ScSbGa2O6 in Pcc2 / GGA-PBEsol / effective mass of electrons 0.67 m₀
antiperovskite tetramanganese nitride in Pm-3m, uniaxial strain ε = +1% along [001] / r²SCAN+SOC / calculated energy band gap 0.00 eV
Cd2Al2O5 in R3m / GGA-PBEsol (remark: without LO-TO splitting) / highest Γ-point phonon frequency 675 cm-1
RbLi2As in R-3m / WC / volume 25.2 Å^3/atom
Ta2Mo2CN3 in Pmm2 / SCAN (remark: doubtful: it includes the strain energy of another functional's geometry) / enthalpy of formation -0.64 eV atom⁻¹
Cs2InGaH4 in Amm2 / PET-OMAD-S+D3(BJ) (machine-learned potential) / bulk elastic modulus 18 GPa
Cs2KRbPt2C4 in Cm, -3% isotropic strain within the (010) plane / SCAN0 / calculated energy band gap 2.33 eV
In3GaSb4 in I-42m / PBE0-1/3 / volume 32.9 Å^3/atom